DFT-LDA run on CmCo2 (Fd-3m) (remark: not the ground state) finished: net moment = 2.16 μB per atom
r2SCAN meta-GGA run on Ba5MgS6 (C2/m) finished: mean distance from the Ba site to its 6 nearest neighbours = 3.179 Å
DFT-LDA run on silver barium arsenide (AgBaAs) (P-6m2) finished: density of states within about 0.2 eV of the Fermi level = 0.230 states/eV per atom, mean Fermi velocity = 2.014 10⁵ m/s, shear modulus (Hill average) = 33.06 GPa, Young's modulus (Hill average) = 83.50 GPa, elastic constant C11 = 125.7 GPa, elastic constant C12 = 49.93 GPa
r2SCAN meta-GGA run on gallium antimonide finished: volume = 28.8 Å³ per atom
r2SCAN meta-GGA run on rubidium barium thorium selenide (Rb2BaThSe4) (P2/m) finished: mean electron mass = 0.75 electron masses
r2SCAN meta-GGA run on tungsten phosphide (W2P) (I4/mcm), in the W2B lattice (remark: without LO-TO splitting) finished: top optical phonon = 510 cm⁻¹
PET-MAD-S 1.6 (machine-learned potential) run on gallium aluminum antimonide (GaAlSb2) (Pmm2) finished: lowest optical phonon at the zone centre (negative if imaginary) = 43.57 cm⁻¹, mean lattice thermal conductivity at 300 K = 32.23 W/(m K), mean lattice thermal conductivity at 300 K with a single isotope of each element = 32.75 W/(m K)
GGA-PBEsol run on titanium niobium silicide (Ti2NbSi2) (P4/mbm), -3% uniaxial strain parallel to [110] finished: density of states within about 0.2 eV of the Fermi level = 0.470 states/eV per atom, energy relative to the unstrained cell = 12.80 meV/atom, uniaxial stress, positive in tension = -9.025 GPa
r²SCAN+rVV10 run on GeBi2Te4 (R-3m), -1.5% uniaxial deformation along [0001], cell otherwise fixed finished: energy relative to the unstrained cell = 0.959 meV/atom, uniaxial stress, positive in tension = -0.659 GPa
AM05 run on GaAlP2 (I-42d) finished: energy of formation = -0.47 eV per atom
GGA-PBEsol run on Bi3Pd2Fe2Zr4Sb (C2), in the Zr4Fe2Ni2Bi3Sb lattice finished: lowest optical phonon at the zone centre (negative if imaginary) = 85.46 cm⁻¹
r2SCAN meta-GGA run on lithium scandium carbide (LiScC) (F-43m), +2% uniaxial deformation along [111], cell otherwise fixed finished: mean distance to the nearest neighbour = 2.307 Å, shortest distance from Li to its first shell of neighbours = 2.305 Å, longest distance from Li to its first shell of neighbours = 2.358 Å